Calculated properties

vdW-DF-C09 gives tetragonal Cu2HgPbS4 in I-42m (remark: without LO-TO splitting) a highest Γ-point phonon frequency of 298 cm^-1.
LDA predicts that trigonal TiPtS3Te in P3m1 has an average volume per atom of 19.4 A^3/atom.
PET-OMAD-S (machine-learned potential) gives tetragonal W3TiCN3 in P4mm a bulk elastic modulus of 284 GPa.
PET-MAD-S 1.6 (machine-learned potential) predicts that monoclinic TiAlTa2C4 in P2/m has a lowest optical-branch frequency at the BZ center (negative for an imaginary mode) of 106.8 cm^-1.